First-principles data

r2SCAN meta-GGA gives Ar trapped at a vacancy of Al in AuAl2 (Fm-3m) (Ar next to 4 Au and 6 Al) a ħω_min of the three Ar normal modes (frozen host) of 17 meV, an Ar vibrational energy ħω (middle of three modes, frozen host lattice) of 17 meV and a highest Ar vibrational frequency ħω in the rigid-lattice approximation of 17 meV.